DFT results

formula & space group & lab value & method & remark & bulk modulus B0 [GPa] \\
\hline
Y₅ScRh₃Pd₃ & Imm2, #44 & - & DFT (PBEsol) & - & 113 \\
BaSrPdGa & R3m, #160 & - & MACE-MPA-0 (machine-learned potential) & - & 16 \\
Ni₉Pb₂Ge & P3̄m1, #164 & - & PET-OMat-S (machine-learned potential) & - & 154 \\
BaThSb2 & R-3m & - & DFT (PBEsol) & - & 49 \\
Ta7Rh6 & R-3m & - & PET-MAD-S 1.6 (machine-learned potential) & - & 243 \\
Ag₂Au₂Sn & Cm, #8 & - & DFT (PBEsol) & - & 121 \\
SrNbNO₂ & I4cm, #108 & - & hybrid DFT (HSE06) & - & 113 \\
Y₄ScSb₅ & I4/m, #87 & - & DFT (PBEsol) & - & 67 \\
ZrTaNb₂ & P4/mmm, #123 & - & DFT (LDA) & - & 159 \\
Ni₄CuAuAl₁₀ & C2, #5 & - & EAM (force field) & - & 98 \\
titanium monosilicide & C2/c, #15 & - & hybrid DFT (HSE06) & - & 162 \\
HfSn₂PtSe₈ & Cm, #8 & - & PET-OMAD-S+D3(BJ) (machine-learned potential) & - & 44 \\
cubic dipotassium hexabromorhenate & - & - & PET-OMat-S (machine-learned potential) & not the ground state & 11 \\
Cs₃Au₂I & P4/mmm, #123 & - & PET-OMat-S (machine-learned potential) & - & 10 \\
Cs3H2F & I4/mmm & - & DFT (PBEsol) & - & 14 \\
Ba3CaTeSe3 & Amm2 & - & PET-MAD-S 1.6 (machine-learned potential) & - & 39 \\
NiAu₄Cu₅ & P4/mmm, #123 & - & PET-OMat-S (machine-learned potential) & - & 145 \\
Sc₆Ir₅ & Immm, #71 & - & MACE-MPA-0 (machine-learned potential) & - & 140 \\
Ta₂Nb₃Te₄ & Cm, #8 & - & MACE-MPA-0 (machine-learned potential) & - & 88 \\
OsTlOCl₄ & C2/m, #12 & - & rVV10 & - & 38 \\
scheelite-type barium tungsten oxide & - & bulk modulus = 57 GPa & DFT (r2SCAN) & - & 63 \\
W₅Mo₃ & R32, #155 & - & EAM (force field) & - & 279 \\
K2TeBr4 & I4/mmm & - & PET-MAD-S 1.6 (machine-learned potential) & - & 12 \\
Ba2SrSTeSe & Pm & - & SevenNet-0 (machine-learned potential) & - & 36 \\
Pd2ZnSi2 & C2/m & - & DFT (PBEsol) & - & 136 \\
Ru3Ge & P63/mmc & - & DFT (PBEsol) & - & 279 \\
AgZnAlSe3 & P1 & - & PET-OMAD-S (machine-learned potential) & - & 60 \\
Cu₃AgBi₂O₆ & P2₁/c, #14 & - & DFT (PBEsol) & - & 115 \\
NbRh5 & Cmmm & - & PET-OMAD-S (machine-learned potential) & - & 268 \\
Ti₃Si₅C₈ & R3m, #160 & - & PET-MAD-S 1.6 (machine-learned potential) & doubtful: the cell is unstable against strain in DFT & 189 \\
Cr₄Fe₈AlGa₃ & P4̄3m, #215 & - & MACE-MPA-0 (machine-learned potential) & - & 141 \\
In₃Al₂P₅ & Cm, #8 & - & DFT (PBEsol) & - & 74 \\